r2SCAN meta-GGA run on Pd₄Te (001) surface (space group P4̄2₁c), 11.5 Å thick film finished: WF = 4.7 eV
DFT (PBEsol) run on PtIr, thin film exposing the (001) face, with a thickness of about 8 Å finished: WF = 5.8 eV
HSE06 hybrid DFT run on PdLa₃Ge₃ (010) surface (space group Imm2), 10.8 Å thick film finished: WF = 3.5 eV
HSE06 hybrid DFT run on Al₃Au₂IrHf₃ (101̄0) surface (space group P6̄2m), 17.3 Å thick film finished: WF = 3.6 eV
r2SCAN meta-GGA run on Ni₂Ca₂Ge, thin film exposing the (100) face, ~9 Å thick, indexed on the ordered crystal's axes, outermost Ca replaced by Li finished: WF = 3.4 eV
HSE06 hybrid DFT run on Ba2ScO4 (space group I4/mmm), (001) surface, 19.8 Å film finished: WF = 4.8 eV
rev-vdW-DF2 run on Pt3Ag2 (space group R-3m), (0001) surface, 11.7 Å film finished: WF = 6.2 eV
DFT (PBEsol) run on CaMgBi, (100) film, about 9 Å thick (on the ordered crystal's own axes) finished: WF = 3.7 eV
r2SCAN meta-GGA run on YZn2Ga2 (space group P4/nmm), (100) surface, 8.1 Å film finished: WF = 4.2 eV
AM05 run on Zn₃CuPt (001) surface (space group C2/c), 6.5 Å thick film finished: WF = 4.5 eV
TM run on HgSb₂, thin film exposing the (110) face, with a thickness of about 10 Å finished: WF = 4.3 eV
SCAN+rVV10 run on Ga₂Ti₂Y (100) surface (space group I4/mmm), 8.0 Å thick film finished: WF = 3.8 eV
r2SCAN meta-GGA run on Zn₄LaMg₂ (100) surface (space group I4/mmm), 3.5 Å thick film finished: WF = 3.9 eV
WC run on Al (aluminum), thin film exposing the (101̄1) face, ~11 Å thick, outermost Al replaced by Cu finished: WF = 4.2 eV
DFT-LDA run on CoTeS, Se substituting for S in a sheet, 1 in 12 (remark: doubtful) finished: WF = 4.6 eV
optB86b-vdW run on AlAgZr, thin film exposing the (001) face, ~11 Å thick, indexed on the ordered crystal's axes, outermost Ag replaced by Hg finished: WF = 4.5 eV